DFT results

Within r2SCAN + Boltzmann transport with a constant relaxation time, TaSn2 in #70 (r2SCAN structure, axes a < b < c) (remark: this method missed its lab check on Hall coefficients for a constant mean free path) is found to have a 295 K ordinary Hall coeff. (low field, B along a, − for electrons, + for holes) of -5.33 ×10⁻¹⁰ m³/C, a normal Hall coefficient at 295 K (low field along b, negative for n-type conduction) of -3.89 ×10⁻¹⁰ m³/C, an ordinary Hall coefficient R0 in the low-field limit (T = 295 K, H ∥ c, negative for electrons) of 1.82 ×10⁻¹⁰ m³/C and a direction-averaged initial slope dρ_H/dB of the ordinary Hall resistivity at 295 K (negative if electron-like) of -2.46 ×10⁻¹⁰ m³/C.
Within PBE0-D3(BJ) on r2SCAN+rVV10 geometries, the reaction B-N + H2O → B-OH + H-N of one molecule with one B-N bond in SiBCN glass (H atomic fraction 8%, model stoichiometry Si28B24N54C8H10) (mean over 3 typical bonds) (remark: the same calculation in r2SCAN+rVV10 missed its lab check on reaction energies; the glass is a bond-switching model; this glass's gap and easiest reactions may be those of defects; many such bonds gave no path; at some sites the attacked bond doesn't fully break) is found to have a product-state energy with the free molecule plus empty glass as the zero of energy (negative = more stable) of -0.35 eV.